First-principles data

At the RPBE level, a (100) film of TiNiSi2 (about 8 Å thick (on the ordered crystal's own axes), with Nb for the outermost Ti) shows an electron work function of 4.25 eV.
According to r2SCAN, the (112̄0) surface of trigonal Fe1 Li1 S1 Se1 (P3m1, #156) (t_film = 8.8 Å) (remark: doubtful) has an electron work function of 4.50 eV.
At the LDA level, the (101̄0) surface of trigonal Co1 Ni2 Si6 (P3̄m1, #164) (t_film = 6.6 Å) shows an electron work function of 4.97 eV.
At the PBE level, the (100) surface of monoclinic molybdenum diphosphide (MoP₂) (C2/m, #12) (t_film = 7.4 Å) shows an electron work function of 4.60 eV.
At the vdW-DF-cx level, the (100) surface of tetragonal C1 N1 Ti4 (I4̄m2, #119) (t_film = 6.2 Å) shows an electron work function of 3.13 eV.
According to PBEsol, the (110) surface of cubic Ga1 Li2 Pt1 (F4̄3m, #216) (t_film = 4.2 Å) has an electron work function of 3.51 eV.
At the PBE level, the (10-10) surface of MoNbAs2 (P-3m1) (5.8 Å film) shows an electron work function of 4.57 eV.
According to PBEsol, a (110) film of nickel monoaluminide (NiAl) (ca. 8 Å thick, outermost aluminum exchanged for gallium) has an electron work function of 4.85 eV.
According to PBE, the (001) surface of face-centered cubic zirconium (t_film = 6.8 Å) has an electron work function of 3.77 eV. Experiment gives Zr (hcp, P63/mmc) a work function of 4.1 eV (298.15 K).
At the PBE level, P_S in a sheet of S1 Te1 Ti1 (biaxially strained in plane by +3%, doped at 1 in 12) (remark: doubtful) shows an electron work function of 5.09 eV.
According to PBEsol, the (101̄0) surface of rhombohedral Ge1 Mg5 (R32, #155) (t_film = 4.7 Å) has an electron work function of 3.71 eV.
At the PW91 level, the (010) surface of orthorhombic Ni2 Pd3 Pt1 Si3 (Amm2, #38) (t_film = 21.1 Å) shows an electron work function of 4.74 eV.
According to PBE, the (101̄0) surface of rhombohedral Al3 Ba3 Ge2 Si1 (R32, #155) (t_film = 8.7 Å) has an electron work function of 3.29 eV.
According to LDA, the (112̄0) surface of trigonal C1 Ge1 Si2 (P3m1, #156) (t_film = 5.2 Å) has an electron work function of 5.04 eV.
At the PBEsol level, the (111) surface of cubic Mo3 Ni1 (Pm3̄m, #221) (t_film = 6.6 Å) shows an electron work function of 4.91 eV.
According to PBE, the (110) surface of Ti2SiGe (P2/m) (4.5 Å film) has an electron work function of 4.52 eV.
According to r2SCAN+rVV10, the (101̄0) surface of rhombohedral Co1 Pd1 (R3̄m, #166) (t_film = 3.9 Å) has an electron work function of 4.66 eV.
According to PBE, a sheet of iron monosulfide (FeS) (remark: doubtful) has an electron work function of 4.81 eV.
At the PBEsol level, the (112̄0) surface of rhombohedral Cu2 Ga1 Sr1 (R3̄m, #166) (t_film = 4.2 Å) shows an electron work function of 3.31 eV.
According to LDA, the (010) surface of MnP-type nickel monogermanide (t_film = 5.1 Å) has an electron work function of 4.77 eV.
According to r2SCAN, the (010) surface of orthorhombic Pt1 Ru5 (Pmmn, #59) (t_film = 12.9 Å) has an electron work function of 5.19 eV.
According to LDA, the (110) surface of tetragonal chromium monoboride (I4₁/amd, #141) (t_film = 6.1 Å) has an electron work function of 5.27 eV. In experiments on CrB (Cmcm), the work function is 3.03 eV (298 K).
At the vdW-DF-cx level, the (112̄0) surface of rhombohedral C4 Nb3 Ta1 (R3̄m, #166) (t_film = 7.9 Å) shows an electron work function of 3.79 eV.
At the PBE level, the (100) surface of TaAs (I41md) (6.9 Å film) shows an electron work function of 4.76 eV.